First-principles data

Crystal & Space group & Method & Result \\
\hline
C$_{12}$H$_8$O$_4$ & P$\bar{1}$ & r²SCAN+rVV10 shifted to the HSE06 gap & refractive index at 589 nm in a direction 20° from the a axis 1.53; principal refractive index at 589 nm (axis inclined 55° to c) 1.93; refractive index at 589 nm in a direction 33° from the b axis 2.15 \\
Zr$_3$Mn$_2$Si$_3$ & Cmcm & r²SCAN & heat of formation -0.78 eV per atom \\
ScPtZn$_4$ & P6/mmm & r²SCAN & bare Drude plasma energy 4.98 eV; lowest volume plasmon energy E$_p$ 14.03 eV; plasmonic quality factor −ε$_1$/ε$_2$ at 633 nm 0.50; percentage of solar radiation absorbed by an opaque slab 37 %; T$_{vis}$ of a 10 nm film 33 %; width of the hyperbolic region 0.00 eV \\
CaCu$_2$Ge & P6$_3$/mmc & HSE & theoretical bandgap energy 0.00 eV \\
Cs2NaAg3F12 & R-3 & r²SCAN shifted to the HSE06 gap & direct absorption edge (α = 1 μm⁻¹) 3.97 eV; theoretical onset energy in excess of the band gap E$_g$ 0.11 eV; direct absorption edge (α = 10 μm⁻¹) 4.32 eV; α$_{dir}$(589 nm) 0.00 per μm; ideal solar cell efficiency for a 0.5 μm thick absorber with direct absorption only 0.0 % \\
Sr$_3$Au$_4$Sn$_4$ & Immm & r²SCAN & Bader volume averaged over Sr sites 20.1 Å³; Bader volume averaged over Au sites 30.8 Å³; Bader volume averaged over Sn sites 27.9 Å³ \\
Sr$_2$NiPtIn$_4$ & Amm2 & r²SCAN & reflectance at 450 nm 53 %; reflectance at 550 nm 51 %; reflectance at 633 nm 50 %; reflectance at 650 nm 50 % \\
LaFeSi$_2$ & P$\bar{1}$ & r²SCAN & number of electrons in occupied 3p states per Si atom 2.9; barycentre of the filled part of the Si 3p band referenced to the Fermi energy -3.27 eV \\